compound	space group	functional	remark	result
tetragonal PbCuO₂	P4/nmm	WC	-	DOS within ~0.2 eV of EF 0.259 states/eV per atom
orthorhombic Fe₂PtNi	Pmmm	MACE-MPA-0 (machine-learned potential)	without LO-TO splitting	top zone-centre optical mode 219 cm^-1
tetragonal TiAlSb₂	P4̄m2	SevenNet-l3i5 (machine-learned potential)	-	lowest q = 0 optical phonon frequency ν_opt (minus sign if imaginary) 47.60 cm^-1
monoclinic BeHg₃Zn₂Se₆	Cm	r2SCAN	-	me* 0.05 m0